Simulation summary

Crystal, Case, Theory, Remark, "Ir 4f7/2 binding energy (referenced to the Fermi level, calibrated to one measured line) [eV]", Ir 4f7/2 chemical shift referenced to the substrate's own Ir 4f7/2 line [eV], Initial-state Ir 4f7/2 chemical shift referenced to the substrate signal [eV], "Ir 4f7/2 XPS shift due to final-state effects, measured from the substrate's own peak [eV]"
"Ir(111), with a quarter layer of O in fcc hollows (2×2)", "surface Ir atom (bonded to 9 Ir, and to Si of the adsorbate; 1.2 Å below the adsorbate-free surface's top heavy atom) beside intact adsorbed SiF2, coverage 0.98 per nm²", r2SCAN ΔSCF on r2SCAN+rVV10 geometries, "its lab check passed, but had no case like this; a bond of the surface opens", 60.26, -0.54, -0.73, 0.19